DFT results

Calculations on Ge<sub>3</sub>Si<sub>2</sub>C [I-4m2] with DFT (PBEsol) yield an E<sub>f</sub> of 0.38 eV/atom.
Calculations on Ta<sub>2</sub>Nb<sub>2</sub>MoP<sub>5</sub> [P-6m2] with SCAN (remark: doubtful: it includes the strain energy of another functional's geometry) yield an E<sub>f</sub> of -0.93 eV/atom.
Calculations on BaPdNiGa [R3m] with r²SCAN+rVV10 yield an E<sub>f</sub> of -0.48 eV/atom.
Calculations on ordered GeS<sub>0.5</sub>Se<sub>1.5</sub> [P-3m1] with DFT-LDA (remark: doubtful: it includes the strain energy of another functional's geometry) yield an E<sub>f</sub> of -0.18 eV/atom.